DFT results

Compound & Space group & Case & expt. & Theory & Result \\
\hline
BiSb3Se3Te3 & Cm & - & - & r2SCAN+D3(BJ) & lattice parameter along the a axis 20.33 angstrom; lattice constant b 4.175 angstrom; lattice constant c 7.222 angstrom; density 6.528 g/cm^3; mean distance to the closest neighbouring atom 2.891 angstrom; interaxial angle β in the conventional cell 97.69 degrees \\
chalcopyrite SnCdSb₂ & - & cadmium-site aluminum (AlCd), (001)-oriented, in-plane biaxial strain of +0.75%, 1 of 8 sites doped & - & DFT (PBEsol) & lattice parameter along the a axis 6.545 angstrom; lattice constant c 12.77 angstrom; mean dopant-site bond length (CN = 4) 2.715 angstrom; lattice volume change on a per-atom basis 0.011 % \\
Cd3MnTe4 & Pmm2 & I substituting for Te (next to 3 Cd and 1 Mn), 1 in 16 & - & r2SCAN meta-GGA & lattice parameter along the a axis 4.620 angstrom; lattice constant b 9.243 angstrom; lattice constant c 6.520 angstrom; mean dopant-site bond length (CN = 4) 3.051 angstrom; lattice volume change on a per-atom basis 1.570 % \\
tetragonal NbTaHfC₃ & I4mm & - & - & r2SCAN meta-GGA & lattice parameter along the a axis 3.200 angstrom; lattice constant c 13.55 angstrom; density 11.69 g/cm^3; mean distance to the closest neighbouring atom 2.236 angstrom; shortest interatomic distance 2.218 angstrom \\
HfTiN2 & P4/mmm & - & - & DFT-LDA & lattice parameter along the a axis 3.072 angstrom; lattice constant c 4.342 angstrom; density 10.31 g/cm^3; mean distance to the closest neighbouring atom 2.171 angstrom; shortest interatomic distance 2.171 angstrom \\
defect chalcopyrite Ga₂ZnTe₄ & - & gallium-site indium (InGa) (site 1 of 2), substitution level 1/10 & - & DFT (PBE) & lattice parameter along the a axis 6.088 angstrom; lattice constant c 12.05 angstrom; mean dopant-site bond length (CN = 4) 2.822 angstrom; lattice volume change on a per-atom basis 1.211 % \\
monoclinic ZrHfS₂Se₂ & Pm & selenium-site bromine (BrSe) (next to 2 Hf and 1 Zr), substitution level 1/8 & - & PBE+D3(BJ) & lattice parameter along the a axis 5.947 angstrom; lattice constant b 3.660 angstrom; lattice constant c 6.336 angstrom; mean dopant-site bond length (CN = 3) 2.805 angstrom; lattice volume change on a per-atom basis 0.142 % \\
calcite CaCO3 & R-3c & - & a = 4.99, c = 17 Å (calcite) & r2SCAN meta-GGA & lattice parameter along the a axis 5.003 angstrom; lattice constant c 16.97 angstrom \\
trigonal SnZrHfS₆ & P3m1 & sulfur-site selenium (SeS) (site 2 of 6), substitution level 1/24 & - & PBE+D3(BJ) & lattice parameter along the a axis 3.639 angstrom; lattice constant c 17.36 angstrom; mean dopant-site bond length (CN = 3) 2.678 angstrom; lattice volume change on a per-atom basis 0.746 % \\
WReO6 & P4/mmm & F substituting for O (next to 2 Re), 1 in 24 & - & DFT (PBE) & lattice parameter along the a axis 5.388 angstrom; lattice constant c 3.851 angstrom; mean dopant-site bond length (CN = 2) 2.087 angstrom; lattice volume change on a per-atom basis 0.725 % \\
trigonal AgSbI₄ & P3m1 & - & - & PBE+D3(BJ) & lattice parameter along the a axis 4.330 angstrom; lattice constant c 12.38 angstrom \\
monoclinic SnZrS₂Se₂ & Cm & - & - & PBE+D3(BJ) & lattice parameter along the a axis 13.30 angstrom; lattice constant b 3.700 angstrom; lattice constant c 6.534 angstrom; density 5.034 g/cm^3; mean distance to the closest neighbouring atom 2.603 angstrom; interaxial angle β in the conventional cell 117.5 degrees \\